Calculated properties

BeZn₂SeTeS in Cm, no. 8 by LDA => hole mass (harmonic mean over directions) 0.298 m_e
SrAl2S4 in I422 by mTASK => hole mass (harmonic mean over directions) 1.508 m_e
ordered Mg₀.₅Cd₀.₂₅Zn₀.₂₅Te in Amm2, no. 38 by LDA => hole mass (harmonic mean over directions) 0.328 m_e
ordered AlSb₀.₂₅As₀.₇₅ in P-43m, no. 215 by r²SCAN => hole mass (harmonic mean over directions) 0.239 m_e, highest zone-centre vibration of the computed cell 393.1 cm⁻¹, energy of mixing from AlAs and AlSb in the F-43m structure 31.43 meV/atom
ordered Mg₀.₈Zn₀.₂S₀.₄Te₀.₂Se₀.₄ in Cm, no. 8 by BEEF-vdW => hole mass (harmonic mean over directions) 0.589 m_e, energy of mixing from Mg4ZnS2Se3 and Mg4ZnS2Te3 in the Imm2 structure 14.32 meV/atom
calcium cadmium zinc telluride (CaCdZn₂Te₄) in R3m, no. 160 by r2SCAN+D3(BJ)-ATM => hole mass (harmonic mean over directions) 0.424 m_e
sodium bismuth titanate (NaBiTi₂O₆) in Pmm2, no. 25 by vdW-DF (remark: doubtful) => hole mass (harmonic mean over directions) 1.473 m_e
ordered BaYAgSe₀.₅S₂.₅ in Cm, no. 8 by GGA-PBEsol => hole mass (harmonic mean over directions) 0.474 m_e, shear modulus (Hill average) 29.37 GPa, Young's modulus (Hill average) 75.95 GPa, Poisson's ratio (Hill average) 0.293, longitudinal speed of sound in a polycrystal 4.393 km/s
magnesium lead sulfide (MgPb₃S₄) in P3m1, no. 156 by LDA => hole mass (harmonic mean over directions) 0.711 m_e
sodium mercury gallium telluride (NaHg₂GaTe₄) in I-42m, no. 121 by HLE17 => hole mass (harmonic mean over directions) 0.239 m_e
CaTlO₆Cl in P312, no. 149 by r²SCAN (remark: doubtful) => hole mass (harmonic mean over directions) 4.834 m_e
ordered CdS₀.₅Se₀.₂₅Te₀.₂₅ in P-4m2, no. 115 by r²SCAN (remark: doubtful) => hole mass (harmonic mean over directions) 0.289 m_e